Computed values

compound, symmetry, system, method, remark, formation energy [eV/atom], experiment
trigonal Ge2Si5C, P3m1, -, GGA-PBEsol, -, 0.26, -
triclinic Ta2SnS6, P1, P1 configuration, rev-vdW-DF2, doubtful: it includes the strain energy of another functional's geometry, -0.93, -
tetragonal Sr2CoPd3Al4, P-4m2, -, MS-PBEl, doubtful: it includes the strain energy of another functional's geometry, -0.59, -
orthorhombic CoNi5Si3, Amm2, -, MACE-MPA-0 (machine-learned potential), -, -0.52, -
NaMgBiI6, P312, -, AM05, doubtful: it includes the strain energy of another functional's geometry, -1.03, -
trigonal Hg2ZnSb2, P3m1, -, HSE, -, 0.09, -
trigonal CdHg2ZnS4, P3m1, -, HSE, -, -0.50, -
hexagonal Cs2AgAuSe2, P-6m2, -, r²SCAN, -, -0.80, -
TaNb4TiC3, Cm, -, mBEEF, doubtful: it includes the strain energy of another functional's geometry, -0.58, -
monoclinic C6H8N2O2, P21/c, -, HSE06+D3(BJ), doubtful: it includes the strain energy of another functional's geometry, -0.13, -
Sc5HfMn4, P4/mmm, -, r²SCAN, -, -0.03, -
Rh4CuAl5, P4/mmm, -, GGA-PBEsol, -, -0.91, -
cubic KGa6, Pm-3m, -, HSE, -, 0.04, -
trigonal YZrSbO6, P312, -, SevenNet-l3i5 (machine-learned potential), -, -2.64, -
ScRu2, Fd-3m, -, r²SCAN, -, -0.37, -
monoclinic Si3CSe8, C2, -, GGA-PBEsol, -, -0.05, -
Mg4Zn3O7, R3m, -, GGA-PBEsol, -, -2.21, -
rhombohedral MgCd4S3Se2, R3m, -, SCAN+rVV10, -, -0.91, -
tetragonal MgIn2Se4, I-4, -, GGA-PBEsol, -, -0.71, -
monoclinic Zr2I4BrCl, Pm, -, rev-vdW-DF2, -, -1.45, -
orthorhombic Ti3MoZn2, Cmmm, -, r2SCAN+SOC, -, -0.23, -
In3GaP2As2, Amm2, -, MACE-MPA-0 (machine-learned potential), -, -0.25, -
rhombohedral TiV2C2, R-3m, -, GGA-PBEsol, -, -0.70, -
Co2Ni2CuAl5, P2/m, -, GGA-PBEsol, -, -0.57, -
hexagonal HfS, P63/mmc, -, SevenNet-0 (machine-learned potential), -, -1.40, -
CsNa2P, Fm-3m, -, DFT-LDA, -, -0.30, -
monoclinic Sc3Ru2Zn4, C2/m, -, r²SCAN, -, -0.38, -
CoSbS3, C2/m, -, LAK, doubtful: it includes the strain energy of another functional's geometry, -0.17, -
UO3, P212121, -, HSE, -, -3.24, UO3 (γ): formation enthalpy = -1223.8 kJ/mol (298.15 K)
Cr2AlC MAX phase, P63/mmc, -, GGA-PBEsol, -, -0.24, -
tetragonal SrLa3Mg4, I4/mmm, -, PET-OMat-S (machine-learned potential), -, -0.08, -
cubic Rb2CuRhF6, Fm-3m, -, BLYP, doubtful: it includes the strain energy of another functional's geometry, -2.19, -